[harmonic transition-state theory on optB88-vdW//rev-vdW-DF2] reaction Ir(MeCp)(cod)* → Ir(MeCp)* + cod* on Ir(111) precovered with 5.6 NH per nm², 1.61 nm² cell, cod: 1,5-cyclooctadiene (remark: the same calculation in rev-vdW-DF2 missed its lab check on clean surfaces' barriers; the layer has a lower arrangement that the search missed; the search may have missed a lower arrangement of the layer; the path may rise further; only an estimate, as no saddle converged; may be too fast, as any rise to the separated fragments isn't counted): log10 of the forward rate constant in s⁻¹ (200 °C) = -9.2, log10 of the forward rate constant in s⁻¹ (300 °C) = -5.2, log10 of the forward rate constant in s⁻¹ (400 °C) = -2.3, log10 of the reaction probability per collision from the gas (300 °C, if the layer doesn't block it) = -12.4
[harmonic transition-state theory on r²SCAN+rVV10//rev-vdW-DF2] reaction of adsorbed cyclo[C(CH₂CH₃)CH(O)CHCHCH] with adsorbed O to adsorbed cyclo[C(CHCH₃)CH(O)CHCHCH] and OH on Rh(100) (remark: the same calculation in rev-vdW-DF2 missed its lab check on barriers): log10 of the forward rate constant in s⁻¹ (200 °C, per site at unit coverages) = 2.6, log10 of the forward rate constant in s⁻¹ (300 °C, per site at unit coverages) = 4.3, log10 of the forward rate constant in s⁻¹ (400 °C, per site at unit coverages) = 5.5, log10 of the backward rate constant in s⁻¹ (300 °C, per site at unit coverages) = 3.0
[harmonic transition-state theory on RPBE//rev-vdW-DF2] elementary step SiH(CH₃)₃* → Si(CH₃)₃* + H* on Cl-covered Mo(110) with 8.0 preadsorbed Cl atoms per nm², 1.12 nm² surface supercell (remark: the layer rearranges into a higher form than its reference, and a lower one may exist; may be too fast, as any rise to the separated fragments isn't counted; the reactant is unbound in this method, so this means little): log10 of the forward rate constant in s⁻¹ (200 °C) = -5.7, log10 of the forward rate constant in s⁻¹ (300 °C) = -2.7, log10 of the forward rate constant in s⁻¹ (400 °C) = -0.6
[harmonic transition-state theory on RPBE//rev-vdW-DF2] reaction MoH2Cp2* → MoH2(Cp)* + (Cp)* on Si-terminated tetragonal MoSi2(112) precovered with 7.3 H per nm², 1.65 nm² surface supercell (remark: the surface itself rearranges; the layer rearranges into a higher form than its reference, and a lower one may exist; DFT didn't follow the whole path; may be too fast, as any rise to the separated fragments isn't counted): log10 of the forward rate constant in s⁻¹ (200 °C) = -15.5, log10 of the forward rate constant in s⁻¹ (300 °C) = -10.7, log10 of the forward rate constant in s⁻¹ (400 °C) = -7.2, log10 of the reaction probability per collision from the gas (300 °C, if the layer doesn't block it) = -28.9
[harmonic transition-state theory on optB88-vdW//rev-vdW-DF2] the reaction RuCl2(CO)3* + O* → RuCl2(CO)2* + CO2* on Ru(0001) precovered with 10.1 O per nm², 1.59 nm² cell (remark: the same calculation in rev-vdW-DF2 missed its lab check on clean surfaces' barriers; the barrier may be too high, as the path starts above the reactants' lowest state; the barrier may be too low, as DFT didn't follow the whole path; a lower path may have been missed; DFT didn't follow the whole path; may be too fast, as any rise to the separated fragments isn't counted): log10 of the forward rate constant in s⁻¹ (200 °C, per site at unit coverages) = -9.0, log10 of the forward rate constant in s⁻¹ (300 °C, per site at unit coverages) = -5.1, log10 of the forward rate constant in s⁻¹ (400 °C, per site at unit coverages) = -2.3
[harmonic transition-state theory on r²SCAN+rVV10//rev-vdW-DF2] Al(C₂H₅)Cl₂* → AlCl₂* + C₂H₅* on D0₂₃ ZrAl₃(110) (Al-terminated) (remark: the same calculation in rev-vdW-DF2 missed its lab check on barriers; no saddle was found on the path): log10 of the forward rate constant in s⁻¹ (200 °C) = 9.8, log10 of the forward rate constant in s⁻¹ (300 °C) = 10.4, log10 of the forward rate constant in s⁻¹ (400 °C) = 10.9, log10 of the backward rate constant in s⁻¹ (300 °C, per site at unit coverages) = 12.8, log10 of the reaction probability per collision from the gas (300 °C) = 0.0
[harmonic transition-state theory on optB88-vdW//rev-vdW-DF2] the reaction SiH3SiH2SiH2* → SiH2SiH2* + SiH3* on Ni/Si-terminated NiSi(010) (axes b < a < c) (remark: the same calculation in rev-vdW-DF2 missed its lab check on barriers; an adsorbate has partly split): log10 of the forward rate constant in s⁻¹ (200 °C) = 7.5, log10 of the forward rate constant in s⁻¹ (300 °C) = 8.4, log10 of the forward rate constant in s⁻¹ (400 °C) = 9.1
[harmonic transition-state theory on r²SCAN+rVV10//rev-vdW-DF2] reaction Ti(cyclo[CCHCHCHCH])(CH3)2(Cp)* → Ti(CH3)2(Cp)* + cyclo[CCHCHCHCH]* on Si/Ti-terminated Ti5Si3(0001) (remark: the same calculation in rev-vdW-DF2 missed its lab check on barriers; run without spin, with rev-vdW-DF2's change with spin added; the program warned about an electronic state; an adsorbate's ring lies on the surface, and has nearly left its metal): log10 of the forward rate constant in s⁻¹ (200 °C) = -0.7, log10 of the forward rate constant in s⁻¹ (300 °C) = 1.7, log10 of the forward rate constant in s⁻¹ (400 °C) = 3.5
[harmonic transition-state theory on optB88-vdW//rev-vdW-DF2] reaction Ru(Me-amd)2(CO)2* → Ru(Me-amd)2(CO)* + CO* on Al-terminated RuAl(100) precovered with 22.3 Ru per nm², 1.61 nm² cell, Me-amd: N,N'-dimethylacetamidinate (remark: the same calculation in rev-vdW-DF2 missed its lab check on clean surfaces' barriers; an adsorbed state may be short-lived; the program warned about an electronic state; the search may have missed a lower arrangement of the layer; may be too fast, as any rise to the separated fragments isn't counted): log10 of the forward rate constant in s⁻¹ (200 °C) = 9.9, log10 of the forward rate constant in s⁻¹ (300 °C) = 10.5, log10 of the forward rate constant in s⁻¹ (400 °C) = 10.9
[harmonic transition-state theory on optB88-vdW//rev-vdW-DF2] fragmentation of adsorbed SiCl₄ into adsorbed SiCl₃ and one chlorine adatom on the Si-terminated (111) face of C54 TiSi₂ precovered with iodine at an areal density of 5.9 atoms/nm², 1.36 nm² surface supercell (remark: the same calculation in rev-vdW-DF2 missed its lab check on clean surfaces' barriers; the layer has a lower arrangement that the search missed; the barrier may be too high, as the path starts above the reactants' lowest state; the layer rearranges into a higher form than its reference, and a lower one may exist; DFT didn't follow the whole path; may be too fast, as any rise to the separated fragments isn't counted): log10 of the forward rate constant in s⁻¹ (200 °C) = -7.5, log10 of the forward rate constant in s⁻¹ (300 °C) = -4.1, log10 of the forward rate constant in s⁻¹ (400 °C) = -1.6, log10 of the reaction probability per collision from the gas (300 °C, if the layer doesn't block it) = -15.3
[harmonic transition-state theory on RPBE//rev-vdW-DF2] the reaction Zr(CH3O)(MeCp)* → Zr(CH3O)* + (MeCp)* on Si-terminated ZrSi2(021) (axes c < a < b) (remark: close to its periodic image, so may depend on the cell's size; the barrier may be too low, as DFT didn't follow the whole path; a much lower path may exist): log10 of the forward rate constant in s⁻¹ (200 °C) = -3.6, log10 of the forward rate constant in s⁻¹ (300 °C) = -0.5, log10 of the forward rate constant in s⁻¹ (400 °C) = 1.7, log10 of the backward rate constant in s⁻¹ (300 °C, per site at unit coverages) = 5.4
[harmonic transition-state theory on optB88-vdW//rev-vdW-DF2] the reaction CH3CCH* → CH3CC* + H* on Hf/N-terminated HfN(100) (remark: the same calculation in rev-vdW-DF2 missed its lab check on barriers): log10 of the forward rate constant in s⁻¹ (200 °C) = 4.7, log10 of the forward rate constant in s⁻¹ (300 °C) = 6.3, log10 of the forward rate constant in s⁻¹ (400 °C) = 7.4, log10 of the backward rate constant in s⁻¹ (300 °C, per site at unit coverages) = 4.7, log10 of the reaction probability per collision from the gas (300 °C) = 0.0
[harmonic transition-state theory on optB88-vdW//rev-vdW-DF2] CH₃CCH* dissociation to CH₂CCH* + H* on the CoSi₂(110) surface exposing both Co and Si (remark: the same calculation in rev-vdW-DF2 missed its lab check on barriers): log10 of the forward rate constant in s⁻¹ (200 °C) = 1.7, log10 of the forward rate constant in s⁻¹ (300 °C) = 3.7, log10 of the forward rate constant in s⁻¹ (400 °C) = 5.1, log10 of the backward rate constant in s⁻¹ (300 °C, per site at unit coverages) = 7.9, log10 of the reaction probability per collision from the gas (300 °C) = 0.0
[harmonic transition-state theory on rev-vdW-DF2] the reaction NiCp(NO)* → Ni(cyclo[CCHCHCHCH])(NO)* + H* on Al/Ni-terminated NiAl(110) precovered with 6.4 CH3 per nm², 0.94 nm² cell (remark: this method missed its lab check on clean surfaces' barriers; the layer rearranges into a higher form than its reference, and a lower one may exist; may be too fast, as any rise to the separated fragments isn't counted): log10 of the forward rate constant in s⁻¹ (200 °C) = -9.3, log10 of the forward rate constant in s⁻¹ (300 °C) = -5.4, log10 of the forward rate constant in s⁻¹ (400 °C) = -2.6, log10 of the reaction probability per collision from the gas (300 °C, if the layer doesn't block it) = -9.5
[harmonic transition-state theory on rev-vdW-DF2] dissociation of adsorbed Al(CH₃)Cl₂ into adsorbed AlCl₂ and CH₃ on the (101) surface of θ-CuAl₂, Al/Cu-terminated (remark: this method missed its lab check on barriers): log10 of the forward rate constant in s⁻¹ (200 °C) = 6.6, log10 of the forward rate constant in s⁻¹ (300 °C) = 7.6, log10 of the forward rate constant in s⁻¹ (400 °C) = 8.3, log10 of the backward rate constant in s⁻¹ (300 °C, per site at unit coverages) = 9.0, log10 of the reaction probability per collision from the gas (300 °C) = 0.0
[harmonic transition-state theory on RPBE//rev-vdW-DF2] the reaction H2* → 2 H* on Si-terminated Mo5Si3(110) (remark: the path may rise further; probably too high; only an estimate, as no saddle converged): log10 of the forward rate constant in s⁻¹ (200 °C) = 9.8, log10 of the forward rate constant in s⁻¹ (300 °C) = 10.2, log10 of the forward rate constant in s⁻¹ (400 °C) = 10.5, log10 of the backward rate constant in s⁻¹ (300 °C, per site at unit coverages) = 6.3, log10 of the reaction probability per collision from the gas (300 °C) = -1.7